Crystal	Symmetry	Functional	N(E) within ~0.4 eV of EF [states/eV per atom]	Degree of spin polarisation around EF [%]	max. atomic spin moment ms [μ_B]
RhCo2Ni8	C2/m	r2SCAN meta-GGA	1.016	-70.65	1.953